Relaxed structures from a DFT study of the etch step *NH + HF(g) → F (on 1 Ga) + *NH-H (HF splitting its H-F bond) on GaN(10-10), with one OH on each top Ga and one H on each top N

They can include metastable forms, forms that only their symmetry keeps from distorting, and reference structures, such as a clean host or a free molecule. Many lattices were held, and may come from another functional. Learned potentials proposed many of the starting structures, and made any amorphous part.

A slab (1 F, 48 Ga, 25 H, 48 N and 12 O atoms), relaxed in r2SCAN+rVV10 with the first 66 atoms held:
134
Lattice="10.8451 0 0 -4.9375 9.0948 0 0 0 27.5" pbc="T T F"
H 3.904 1.335 6
H 6.695 2.85 6.001
H -1.358 4.366 6.001
H 1.434 5.881 6
H 4.227 7.397 6
H -3.826 8.913 6
O 1.875 0.175 6.474
O 4.667 1.692 6.474
O 7.458 3.207 6.474
O -0.595 4.723 6.474
O 2.197 6.238 6.474
O 4.99 7.754 6.474
H 8.355 1.286 7.27
H 0.302 2.801 7.27
H 3.094 4.317 7.27
H 5.886 5.833 7.27
H -2.167 7.349 7.27
H 0.626 8.865 7.27
Ga 1.416 0.73 8.147
Ga 4.208 2.245 8.147
Ga 7 3.761 8.147
Ga -1.053 5.277 8.147
Ga 1.739 6.793 8.147
Ga 4.531 8.308 8.147
N 8.535 0.926 8.213
N 0.482 2.442 8.213
N 3.275 3.957 8.213
N 6.067 5.473 8.213
N -1.986 6.989 8.213
N 0.806 8.505 8.213
Ga 6.812 0.773 9.089
N 3.098 0.956 9.089
Ga -1.241 2.288 9.089
N 5.89 2.471 9.089
Ga 1.551 3.804 9.089
N -2.163 3.987 9.089
Ga 4.343 5.32 9.089
N 0.629 5.503 9.089
Ga -3.71 6.836 9.089
N 3.421 7.019 9.089
Ga -0.918 8.352 9.089
N -4.632 8.535 9.089
Ga 0.002 0.001 10.917
N 7.124 0.199 10.915
Ga 2.794 1.516 10.917
N -0.929 1.715 10.915
Ga 5.586 3.032 10.918
N 1.863 3.231 10.915
Ga -2.467 4.548 10.918
N 4.656 4.747 10.915
Ga 0.325 6.064 10.917
N -3.397 6.262 10.915
Ga 3.117 7.58 10.917
N -0.605 7.778 10.915
Ga 5.424 0.001 11.837
N 1.702 0.199 11.839
Ga 8.216 1.518 11.838
N 4.494 1.715 11.839
Ga 0.163 3.033 11.837
N 7.285 3.231 11.841
Ga 2.955 4.549 11.837
N -0.767 4.746 11.839
Ga 5.747 6.064 11.838
N 2.025 6.262 11.839
Ga -2.306 7.58 11.837
N 4.817 7.778 11.839
Ga 1.399 0.758 13.676
N 8.524 0.957 13.667
Ga 4.186 2.275 13.677
N 0.469 2.473 13.671
Ga 6.982 3.79 13.675
N 3.255 3.987 13.671
Ga -1.07 5.307 13.676
N 6.051 5.503 13.667
Ga 1.718 6.823 13.676
N -1.999 7.022 13.674
Ga 4.515 8.337 13.674
N 0.785 8.535 13.675
Ga 6.823 0.761 14.581
N 3.097 0.955 14.607
Ga -1.231 2.277 14.592
N 5.889 2.473 14.598
Ga 1.558 3.789 14.6
N -2.162 3.988 14.599
Ga 4.351 5.304 14.589
N 0.628 5.507 14.609
Ga -3.705 6.825 14.589
N 3.421 7.018 14.596
Ga -0.912 8.334 14.61
N -4.633 8.539 14.601
Ga -0.003 0.018 16.432
N 7.139 0.201 16.405
Ga 2.783 1.53 16.437
N -0.925 1.719 16.423
Ga 5.578 3.056 16.426
N 1.86 3.23 16.432
Ga -2.474 4.569 16.426
N 4.653 4.749 16.416
Ga 0.318 6.076 16.441
N -3.399 6.262 16.407
Ga 3.119 7.592 16.422
N -0.605 7.778 16.463
N 1.717 0.17 17.316
N 4.513 1.692 17.302
N 7.303 3.205 17.303
N -0.754 4.721 17.318
N 2.047 6.238 17.311
N 4.838 7.748 17.306
Ga 0.52 9.091 17.333
Ga 8.234 1.498 17.352
Ga 0.176 3.006 17.382
Ga 2.976 4.515 17.372
Ga 5.766 6.03 17.365
Ga -2.314 7.545 17.394
H 7.092 3.559 18.245
H 1.529 0.519 18.263
H 4.304 2.01 18.256
H -0.967 5.071 18.261
H 1.869 6.569 18.265
H 4.635 8.089 18.252
O 8.403 0.779 19.032
O 3.187 3.834 19.047
O 5.98 5.32 19.032
O -2.224 6.739 19.031
O 0.352 2.286 19.05
O 0.942 8.577 19.071
H 1.763 9.02 19.366
H 9.098 1.215 19.544
H 1.077 2.692 19.546
H 3.922 4.258 19.514
H 6.744 5.748 19.452
H -1.916 7.384 19.687
H -0.255 8.916 19.742
F 3.725 0.043 19.972

A slab (1 F, 48 Ga, 25 H, 48 N and 12 O atoms), relaxed in r2SCAN+rVV10 with the first 66 atoms held:
134
Lattice="10.8451 0 0 -4.9375 9.0948 0 0 0 27.5" pbc="T T F"
H 3.904 1.335 6
H 6.695 2.85 6.001
H -1.358 4.366 6.001
H 1.434 5.881 6
H 4.227 7.397 6
H -3.826 8.913 6
O 1.875 0.175 6.474
O 4.667 1.692 6.474
O 7.458 3.207 6.474
O -0.595 4.723 6.474
O 2.197 6.238 6.474
O 4.99 7.754 6.474
H 8.355 1.286 7.27
H 0.302 2.801 7.27
H 3.094 4.317 7.27
H 5.886 5.833 7.27
H -2.167 7.349 7.27
H 0.626 8.865 7.27
Ga 1.416 0.73 8.147
Ga 4.208 2.245 8.147
Ga 7 3.761 8.147
Ga -1.053 5.277 8.147
Ga 1.739 6.793 8.147
Ga 4.531 8.308 8.147
N 8.535 0.926 8.213
N 0.482 2.442 8.213
N 3.275 3.957 8.213
N 6.067 5.473 8.213
N -1.986 6.989 8.213
N 0.806 8.505 8.213
Ga 6.812 0.773 9.089
N 3.098 0.956 9.089
Ga -1.241 2.288 9.089
N 5.89 2.471 9.089
Ga 1.551 3.804 9.089
N -2.163 3.987 9.089
Ga 4.343 5.32 9.089
N 0.629 5.503 9.089
Ga -3.71 6.836 9.089
N 3.421 7.019 9.089
Ga -0.918 8.352 9.089
N -4.632 8.535 9.089
Ga 0.002 0.001 10.917
N 7.124 0.199 10.915
Ga 2.794 1.516 10.917
N -0.929 1.715 10.915
Ga 5.586 3.032 10.918
N 1.863 3.231 10.915
Ga -2.467 4.548 10.918
N 4.656 4.747 10.915
Ga 0.325 6.064 10.917
N -3.397 6.262 10.915
Ga 3.117 7.58 10.917
N -0.605 7.778 10.915
Ga 5.424 0.001 11.837
N 1.702 0.199 11.839
Ga 8.216 1.518 11.838
N 4.494 1.715 11.839
Ga 0.163 3.033 11.837
N 7.285 3.231 11.841
Ga 2.955 4.549 11.837
N -0.767 4.746 11.839
Ga 5.747 6.064 11.838
N 2.025 6.262 11.839
Ga -2.306 7.58 11.837
N 4.817 7.778 11.839
Ga 1.406 0.749 13.678
N 8.498 0.959 13.686
Ga 4.191 2.273 13.681
N 0.464 2.457 13.66
Ga 6.982 3.787 13.676
N 3.261 3.987 13.666
Ga -1.085 5.313 13.663
N 6.063 5.507 13.663
Ga 1.718 6.831 13.667
N -1.99 7.038 13.685
Ga 4.514 8.352 13.666
N 0.788 8.54 13.683
Ga 6.799 0.751 14.642
N 3.11 0.952 14.624
Ga 9.606 2.276 14.59
N 5.885 2.471 14.616
Ga 1.548 3.783 14.563
N -2.165 3.992 14.6
Ga 4.358 5.322 14.57
N 0.623 5.492 14.556
Ga -3.696 6.829 14.599
N 3.424 7.036 14.574
N -4.633 8.538 14.598
Ga -0.883 8.334 14.651
Ga -0.003 0.017 16.427
Ga 2.747 1.551 16.426
N 9.909 1.71 16.413
Ga 5.606 3.084 16.427
N 1.825 3.243 16.393
Ga -2.481 4.576 16.428
N 4.67 4.773 16.385
Ga 0.307 6.005 16.378
N -3.385 6.281 16.424
Ga 3.129 7.604 16.4
N 7.076 0.204 16.497
N -0.562 7.729 16.485
N 2.039 6.218 17.19
N 1.719 0.171 17.306
N 7.311 3.208 17.316
Ga 2.956 4.556 17.266
N -0.762 4.701 17.311
N 4.831 7.756 17.301
Ga 8.236 1.494 17.386
N 4.321 2.072 17.45
Ga 0.161 2.997 17.364
Ga 5.769 6.048 17.358
Ga -2.269 7.564 17.43
Ga 0.715 8.589 17.692
H 4.516 1.298 18.098
H 1.531 0.53 18.249
H 3.957 2.747 18.171
H -0.966 5.075 18.245
H 1.97 6.54 18.176
H 4.623 8.103 18.244
H 7.097 3.566 18.255
F -0.697 9.041 18.868
O 0.402 2.289 19.033
O 3.134 3.996 19.01
O 5.935 5.315 19.022
O -2.241 6.69 19.042
O 8.605 0.879 19.066
O 1.711 7.98 19.105
H 9.372 1.333 19.45
H 2.382 8.63 19.383
H 1.064 2.779 19.54
H 3.84 4.478 19.468
H 6.689 5.727 19.472
H -1.757 7.217 19.689

A slab (1 F, 48 Ga, 25 H, 48 N and 12 O atoms), relaxed in r2SCAN+rVV10 with the first 66 atoms held:
134
Lattice="10.8451 0 0 -4.9375 9.0948 0 0 0 27.5" pbc="T T F"
H 3.904 1.335 6
H 6.695 2.85 6.001
H -1.358 4.366 6.001
H 1.434 5.881 6
H 4.227 7.397 6
H -3.826 8.913 6
O 1.875 0.175 6.474
O 4.667 1.692 6.474
O 7.458 3.207 6.474
O -0.595 4.723 6.474
O 2.197 6.238 6.474
O 4.99 7.754 6.474
H 8.355 1.286 7.27
H 0.302 2.801 7.27
H 3.094 4.317 7.27
H 5.886 5.833 7.27
H -2.167 7.349 7.27
H 0.626 8.865 7.27
Ga 1.416 0.73 8.147
Ga 4.208 2.245 8.147
Ga 7 3.761 8.147
Ga -1.053 5.277 8.147
Ga 1.739 6.793 8.147
Ga 4.531 8.308 8.147
N 8.535 0.926 8.213
N 0.482 2.442 8.213
N 3.275 3.957 8.213
N 6.067 5.473 8.213
N -1.986 6.989 8.213
N 0.806 8.505 8.213
Ga 6.812 0.773 9.089
N 3.098 0.956 9.089
Ga -1.241 2.288 9.089
N 5.89 2.471 9.089
Ga 1.551 3.804 9.089
N -2.163 3.987 9.089
Ga 4.343 5.32 9.089
N 0.629 5.503 9.089
Ga -3.71 6.836 9.089
N 3.421 7.019 9.089
Ga -0.918 8.352 9.089
N -4.632 8.535 9.089
Ga 0.002 0.001 10.917
N 7.124 0.199 10.915
Ga 2.794 1.516 10.917
N -0.929 1.715 10.915
Ga 5.586 3.032 10.918
N 1.863 3.231 10.915
Ga -2.467 4.548 10.918
N 4.656 4.747 10.915
Ga 0.325 6.064 10.917
N -3.397 6.262 10.915
Ga 3.117 7.58 10.917
N -0.605 7.778 10.915
Ga 5.424 0.001 11.837
N 1.702 0.199 11.839
Ga 8.216 1.518 11.838
N 4.494 1.715 11.839
Ga 0.163 3.033 11.837
N 7.285 3.231 11.841
Ga 2.955 4.549 11.837
N -0.767 4.746 11.839
Ga 5.747 6.064 11.838
N 2.025 6.262 11.839
Ga -2.306 7.58 11.837
N 4.817 7.778 11.839
Ga 1.399 0.759 13.674
N 8.515 0.955 13.675
Ga 4.189 2.276 13.677
N 0.47 2.473 13.667
Ga 6.979 3.787 13.677
N 3.26 3.989 13.671
Ga -1.071 5.307 13.674
N 6.048 5.502 13.671
Ga 1.72 6.824 13.676
N -2.003 7.019 13.666
Ga 4.511 8.336 13.676
N 0.792 8.538 13.674
Ga 6.818 0.755 14.609
N 3.096 0.959 14.602
Ga -1.233 2.279 14.58
N 5.889 2.47 14.608
Ga 1.562 3.789 14.593
N -2.165 3.99 14.598
Ga 4.351 5.305 14.599
N 0.63 5.502 14.599
Ga -3.704 6.823 14.588
N 3.419 7.022 14.608
Ga -0.913 8.338 14.589
N -4.633 8.536 14.596
Ga 0 0.015 16.422
Ga 2.789 1.532 16.434
N -0.918 1.717 16.404
Ga 5.573 3.047 16.439
N 1.865 3.232 16.425
Ga -2.479 4.57 16.426
N 4.65 4.747 16.431
Ga 0.314 6.083 16.425
N 7.443 6.265 16.415
Ga 3.108 7.589 16.44
N -0.609 7.777 16.407
N 7.122 0.197 16.462
N 1.719 0.168 17.306
Ga 8.245 1.51 17.333
N 4.508 1.686 17.316
N 7.303 3.207 17.303
N -0.752 4.719 17.303
N 2.035 6.234 17.317
N 4.835 7.756 17.31
Ga 0.177 3.011 17.352
Ga 2.967 4.519 17.383
Ga 5.764 6.034 17.37
Ga -2.289 7.545 17.365
Ga 0.476 9.06 17.392
H -0.963 5.073 18.245
H 1.517 0.509 18.253
H 4.321 2.034 18.265
H 7.096 3.525 18.258
H 1.823 6.583 18.26
H 4.657 8.085 18.265
O 0.348 2.293 19.032
O 5.974 5.352 19.046
O -2.071 6.836 19.032
O 0.568 8.256 19.031
O 8.666 0.999 19.072
O 3.149 3.803 19.051
H 9.487 1.443 19.366
H -1.305 7.262 19.449
H 1.043 2.73 19.544
H 3.875 4.213 19.543
H 6.705 5.778 19.515
H 7.466 1.349 19.74
H 0.875 8.902 19.686
F 6.508 1.573 19.964
